Computed values

| compound | space group | system | functional | remark | result |
|---|---|---|---|---|---|
| the reaction CF3C(O)2CC(CF3)O* → CF3C(O)CC(CF3)O* + O* on Ir(100) | - | - | rev-vdW-DF2 | - | r(C···O) of the scissile bond in the transition structure 2.51 Å; rigid-slab imaginary frequency at the first-order saddle point, given as a positive number 81 1/cm; q_ads(TS), net Bader charge -1.68 e; ZPE difference between transition state and initial state -0.04 eV |
| antipolar orthorhombic (Pbca) ZrO2 with Sc on 12.5% of the cation sites and W on 6.25% of the cation sites | - | stress-free, one quasi-random Zr26Sc4W2O64 cell | r2SCAN | not checked against measurements | smallest pseudocubic lattice constant 5.027 Å; intermediate-length cell edge in the pseudocubic setting 5.081 Å; maximum pseudocubic lattice parameter 5.249 Å |
| H/Ge(111) at a coverage of one H on every top-layer Ge atom | - | etch step (*Ge)GeHCl2 → *GeH + GeCl2(g) (GeCl2 leaving), 1.25 nm² cell | r2SCAN+rVV10 | - | ΔZPE‡ -0.06 eV; ZPE correction to the reaction energy, separated products -0.05 eV |
| monoclinic ZrO₂ | P2₁/c, No. 14 | H–La defect pair (Hᵢ–La_Zr), charge -2, atom: O with 2 Zr at 1.99 to 2.12 Å, 1 La at 2.29 Å and 1 O at 2.44 Å, 2.3 Å from the defect | r2SCAN | - | ground-state Bader charge of O -1.28 e; Bader charge difference Δq of O (defective minus pristine crystal) 0.02 e |
| clausthalite (PbSe) | - | Cr interstitial defect (Crᵢ) | r2SCAN+rVV10 with HSE06 band edges | a lower state may be missing; a charge may not be stable; this method missed its lab check on levels | zero-phonon line for electron capture in charge state +2 0.53 eV; Franck–Condon relaxation energy on electron trapping by the +2 charge state 0.22 eV; average phonon energy ⟨ħω⟩ for electron trapping at a defect of charge +2 14 meV; S (Huang–Rhys, lower bound) for e⁻ capture at q = +2 14.9; classical CC-diagram barrier to nonradiative electron trapping by a defect of charge +2 0.12 eV; full width at half maximum of the emission band at 300 K for electron capture at charge +2 0.25 eV |
| TiN(001)/m-HfO₂(010)/TiN(001) (+3.7 O/nm²) | - | O atom (bonded to 3 Hf at 2.01 to 2.16 Å; 2.7 Å from the defect's centre; 4.1 Å into the monoclinic HfO2(010) from the electrode's outer plane) at H on O's site (2.0 Å into the monoclinic HfO2(010) from the electrode's outer plane) in a stack | r2SCAN ΔSCF | atoms' shifts narrowly missed their lab check; one small model of the interface; the oxide's binding energies are probably too high | O 1s XPS peak position in binding energy (EF = 0, calibrated to one measured peak) 530.78 eV |
| α-cristobalite SiO₂(101) slab bearing 4.9 single silanols (≡Si-OH) per square nanometer of surface | - | band of the rock of CH3 bonded to N (mixed with the antisymmetric deformation of CH3 bonded to N; the highest in wavenumber of 3 such; 3 modes per cell) at the reacting site after the step Ge-O-H* + Hf(NMe2)4 → Ge-O-Hf(NMe2)3* + HNMe2 (earlier: GeCl4 binds at O-H and loses Cl as HCl, then H2O replaces the grafted group's Cl with OH, releasing HCl (three times)), 1.6 nm² cell | rev-vdW-DF2 | such values missed their lab check in r2SCAN+rVV10; the product may have lower forms | intensity-weighted band center in the harmonic approximation 1236 1/cm |
| clean anatase TiO₂(101) surface | - | I atom (bonded to Hf, and to Ti of the surface; one of 3 alike) of intact adsorbed HfI4, coverage 0.86 per nm² | PBEsol ΔSCF on r2SCAN+rVV10 geometries | not checked against measurements | I 3d5/2 core-electron binding energy shift (ΔCEBE) relative to I bound to Hf in an isolated HfI₄ molecule -1.84 eV |
| product complex of the gas-phase ligand exchange W((CH3)3CN)2(N(CH3)2)2 + AlH3 → WH((CH3)3CN)2(N(CH3)2) + AlH2(N(CH3)2) | - | singlet | r2SCAN-D4//ωB97X-D3(BJ) | not checked against measurements | ΔH(298 K) relative to separated reactants -193.2 kJ mol⁻¹ |
| Zr single atom + V_S(top) + V_S(bottom), nearest pair, in free-standing 1T-SnS₂ monolayer | - | where it lands | r2SCAN+rVV10 | this method missed its lab check | distance of the atom from the monolayer mid-plane 1.48 Å |
| CuAl₂ | I4/mcm, No. 140 | pair of substitutional manganese (replacing copper) and interstitial hydrogen atoms, θ phase structure, 96-site supercell, 3.39 Å apart, sharing 1 host neighbour, H beside 2 Al | r2SCAN | - | minimum H-Al distance 1.63 Å |
| reaction N2H4* → 2 NH2* on Ru(0001) precovered with 1.9 chd per nm² | - | 1.59 nm² cell, chd: 1,3-cyclohexadiene | harmonic transition-state theory on RPBE//rev-vdW-DF2 | any barrier to entering the layer is left out | common logarithm of the reaction probability per surface collision from the gas phase at 300 °C, layer blocking not included -4.4 |
| nitrided SiO2 on the polar faces of 4H-SiC | - | Si atom (bonded to 1 H at 1.46 Å, 2 O at 1.62 to 1.65 Å and 1 N at 1.72 Å; bonded to the added H; 1.8 Å into the amorphous SiO2 from the interface at the Si face (0001) of 4H-SiC) at an O vacancy with added H (charge 0; spin moment 1 μB; 1.6 Å into the amorphous SiO2 from the interface at the Si face (0001) of 4H-SiC) in a stack | HSE06 ΔSCF | atoms' shifts narrowly missed their lab check; one small model of the interface; the mean of any spin-split line; a lower structure may be missing; the frozen core made Si's shifts 12% too large in test molecules | Si 2p chemical shift relative to the same atom in the absence of the defect -0.59 eV |
| Zn on Si's site near the interface of amorphous SiO2 on amorphous InGaZnO4 | - | 2.1 Å into the amorphous SiO2 from interface 2, at a site bonded to 4 O | HSE06 | one site in one model; a metastable level; includes a wider rearrangement of the stack; not converged with the cell's size; this method missed its lab check; includes rebonding | vertical trap level ET − EV(a-InGaZnO₄) for charge -1 → -2 3.66 eV; reorganization energy in the final charge state, q = -1 → -2 1.83 eV; vertical trap level ET − EV(a-InGaZnO₄) for charge -2 → -1 0.41 eV; reorganization energy in the final charge state, q = -2 → -1 1.42 eV; mass-weighted displacement ΔQ between charge states -1 and -2 11.2 amu^½ Å |
| hydroxylated α-Al2O3(0001), with 15.3 bridging OH per nm² | - | reaction O-GaMe2* + H2O → O-GaMe(OH)* + CH4 (co-reactant's ligand exchange; following O-H* + GaMe3 → O-GaMe2* + CH4; the grafted Ga is bonded to one O and one OH of the surface), 1.37 nm² cell | HSE06-D3(BJ)//r2SCAN+rVV10 | - | calculated thin-slab Eg including surface states prior to reaction 5.69 eV; pre-reaction HOMO level of the slab relative to E_vac -6.55 eV; E_LUMO − E_vac of the slab before reaction -0.87 eV; calculated thin-slab band gap including surface states at the transition state 5.39 eV; calculated E_gap (thin slab, incl. surface states, after reaction, any gas product removed) 5.81 eV; top of the slab's occupied states referenced to vacuum after the step once any gaseous product has left -6.88 eV |
| AbC–BaaB-stacked antiparallel van der Waals heterobilayer of GaSe-type InS on ZrSe₂ | - | sites lettered from the bottom, anions in capitals, strained to a common lattice | rev-vdW-DF2 | not checked against measurements; sensitive to the choice of valence shells | energy relative to AbC AccA stacking 13.27 meV per unit cell; van der Waals gap (distance between facing atomic planes) 3.049 Å |
| one F atom replacing one O atom in amorphous Ga-Zn oxide (Ga:Zn atomic ratio 1:1) | - | mean over sites, Fermi level at the conduction band minimum, against ½F2 and ½O2 | HSE06 (relaxed in HSE06) | a learned potential made the glass; not checked against measurements; some of its traps are shallow in r2SCAN, and may ionise in a larger cell | formation energy of the defect in the -1 charge state 0.35 eV |
| uncovered (111) face of rhodium | - | band of the symmetric N-H stretch of NH2 bonded to two Rh (2 modes per cell) at the reacting site after the step N2H4 → NH2* + NH2* (N2H4 dissociates at its N-N bond), 1.0 nm² cell | rev-vdW-DF2 | not checked against measurements; the product may have lower forms | IR band intensity per simulation cell (electric field along the surface normal) 2.2 km/mol |
| HfZrO₄ | Pc, No. 7 | W–Si defect pair (W_Hf–Si_Hf), polar orthorhombic phase, Hf and Zr in alternate (001) planes, charge +1, spin 1/2, about C1 symmetry, nucleus: O with 1 W at 1.87 Å and 2 Zr at 2.09 to 2.16 Å, 1.87 Å from the atom with the most spin | DD-PBE0 on HSE06 geometries | - | ¹⁷O A_iso 3.20 MHz; A_dip(¹⁷O) (A∥ = A_iso + 2A_dip) -3.74 MHz; ¹⁷O quadrupole coupling constant 2.71 MHz; Voronoi spin population of the atom 0.014 electrons |
| one adsorbed Zr atom on an Cu(110) substrate | - | - | r2SCAN+rVV10 | this method missed its lab check on metal adatoms; the adatom is metastable, as it's lower once it enters or rearranges the surface | adsorption energy relative to the free atom (negative = bound) -4.914 eV |
| the reaction SiHCl3* → SiCl3* + H* on Si-terminated PtSi(011) (axes b < a < c) precovered with 3.8 PF3 per nm² | - | 1.58 nm² cell | rev-vdW-DF2 | this method missed its lab check on clean surfaces' barriers; the layer has a lower arrangement that the search missed | activation energy (Ea) relative to the adsorbed reactant state 0.44 eV; ETS − E(gas-phase reactant) -0.01 eV; ETS(covered) − ETS(clean), both relative to the gas phase 0.06 eV |
| the aqueous cleavage of the Si-Si bond of SiH(OH)2-SiH3 (a cluster model of silicon) by HF with H3O⁺ | - | 3 further explicit waters, etchant at 1 mol/L, its parts already together, associative path | PBE0-D3(BJ)/SMD//B3LYP-D4 | this method missed its lab check | reactant-complex free energy at 25 °C, referenced to the free reactants 11.3 kJ mol⁻¹; free energy of TS1 with respect to the isolated reactants at 25 °C (Si–F formation with 2 H transfers) 66.9 kJ mol⁻¹; Gibbs energy change from the separated reactants to the first intermediate (adduct) at 25 °C 50.9 kJ mol⁻¹; ΔG(separated reactants → TS2) for Si–Si bond cleavage at 25 °C 102.1 kJ mol⁻¹; Gibbs free energy change at 25 °C from the separated reactants to the second intermediate, with the bond broken and a new group bonded to the central atom 77.7 kJ mol⁻¹; ΔG of the product complex vs. separated reactants (25 °C) -92.7 kJ mol⁻¹ |
| splitting of the Si–O linkage of Si(NH₂)₃-OSiH₃ (a molecular model of silicon oxynitride) by H₃PO₄ acting with the H₃O⁺ cation in aqueous media | - | 3 further explicit waters, etchant at 1 mol/L, its parts already together, an alternative to the lowest path found, associative path | ωB97M-V/C-PCM//B3LYP-D4 | this method missed its lab check; a structure keeps a stray imaginary mode | ΔG‡(25 °C, largest rise from reactants or any earlier minimum) 79.4 kJ mol⁻¹ |
| gas-phase dissociative ionization e⁻ + NbF5(PMe3) → NbF4(PMe3) + F⁺ + 2 e⁻ | - | - | r2SCAN-D4//ωB97X-D3(BJ) | not checked against measurements | thermodynamic threshold (T = 0 K) 23.14 eV |